DFT results

We ran r2SCAN on La2Ni3Ga4Al (space group P-4m2) and found that its absorption cross section per unit volume of a small sphere in water from 400 to 700 nm is 19 μm²/μm³ and its absorption cross section per unit volume of a small sphere in water from 700 to 1350 nm is 5.8 μm²/μm³. When MnCoSi2 (space group P4/mmm) is calculated with r2SCAN, the absorption cross section per unit volume of a small sphere in water from 400 to 700 nm is 14 μm²/μm³ and the absorption cross section per unit volume of a small sphere in water from 700 to 1350 nm is 4.7 μm²/μm³. When Y2Pd2Cu3 (space group C2/m) is calculated with r2SCAN, the absorption cross section per unit volume of a small sphere in water from 400 to 700 nm is 22 μm²/μm³ and the absorption cross section per unit volume of a small sphere in water from 700 to 1350 nm is 4.6 μm²/μm³. We ran r2SCAN on TiPd4Zn2Ga (space group P4/mmm) and found that its absorption cross section per unit volume of a small sphere in water from 400 to 700 nm is 15 μm²/μm³ and its absorption cross section per unit volume of a small sphere in water from 700 to 1350 nm is 6.6 μm²/μm³. We ran r2SCAN on Ti2W3As4 (space group Cm) and found that its absorption cross section per unit volume of a small sphere in water from 400 to 700 nm is 13 μm²/μm³ and its absorption cross section per unit volume of a small sphere in water from 700 to 1350 nm is 4.7 μm²/μm³. When TiNb3Ga2N2 (space group P3m1) is calculated with r2SCAN, the absorption cross section per unit volume of a small sphere in water from 400 to 700 nm is 11 μm²/μm³ and the absorption cross section per unit volume of a small sphere in water from 700 to 1350 nm is 4.4 μm²/μm³. We ran r2SCAN+rVV10 on MnCrS4 (space group P2/m) and found that its absorption cross section per unit volume of a small sphere in water from 400 to 700 nm is 11 μm²/μm³ and its absorption cross section per unit volume of a small sphere in water from 700 to 1350 nm is 7.4 μm²/μm³. We ran r2SCAN on BaNi2Si2 (space group Cmcm) and found that its absorption cross section per unit volume of a small sphere in water from 400 to 700 nm is 22 μm²/μm³ and its absorption cross section per unit volume of a small sphere in water from 700 to 1350 nm is 7.3 μm²/μm³. When MgRhIrSi (space group F-43m) is calculated with r2SCAN, the absorption cross section per unit volume of a small sphere in water from 400 to 700 nm is 16 μm²/μm³ and the absorption cross section per unit volume of a small sphere in water from 700 to 1350 nm is 6.3 μm²/μm³. When LaCrAs2 (space group R-3m) is calculated with r2SCAN, the absorption cross section per unit volume of a small sphere in water from 400 to 700 nm is 13 μm²/μm³ and the absorption cross section per unit volume of a small sphere in water from 700 to 1350 nm is 3.6 μm²/μm³. We ran r2SCAN on CaPt2In3 (space group Pn-3m) and found that its absorption cross section per unit volume of a small sphere in water from 400 to 700 nm is 26 μm²/μm³ and its absorption cross section per unit volume of a small sphere in water from 700 to 1350 nm is 3.3 μm²/μm³. We ran r2SCAN on CaBi(AsO4)2 (space group I-4) and found that its absorption cross section per unit volume of a small sphere in water from 400 to 700 nm is 7.8 μm²/μm³ and its absorption cross section per unit volume of a small sphere in water from 700 to 1350 nm is 14 μm²/μm³. When ScPtSi3 (space group P2/m) is calculated with r2SCAN, the absorption cross section per unit volume of a small sphere in water from 400 to 700 nm is 13 μm²/μm³ and the absorption cross section per unit volume of a small sphere in water from 700 to 1350 nm is 5.6 μm²/μm³. When Sr2Ag2In (space group C2/c) is calculated with r2SCAN, the absorption cross section per unit volume of a small sphere in water from 400 to 700 nm is 36 μm²/μm³ and the absorption cross section per unit volume of a small sphere in water from 700 to 1350 nm is 5.2 μm²/μm³. We ran r2SCAN on CaPt4In6 (space group I-42m) and found that its absorption cross section per unit volume of a small sphere in water from 400 to 700 nm is 9.3 μm²/μm³ and its absorption cross section per unit volume of a small sphere in water from 700 to 1350 nm is 4.0 μm²/μm³. We ran r2SCAN on La4Rh2In5 (space group P2/m) and found that its absorption cross section per unit volume of a small sphere in water from 400 to 700 nm is 19 μm²/μm³ and its absorption cross section per unit volume of a small sphere in water from 700 to 1350 nm is 5.3 μm²/μm³.